[r²SCAN] Hf3Co8Au in P3m1: Bader partial charge averaged over Hf sites = 1.54 e, Bader partial charge averaged over Co sites = -0.46 e, Bader partial charge averaged over Au sites = -0.94 e
[r²SCAN] Ge3O4 in Pbam: Bader partial charge averaged over Ge sites = 1.72 e, Bader partial charge averaged over O sites = -1.29 e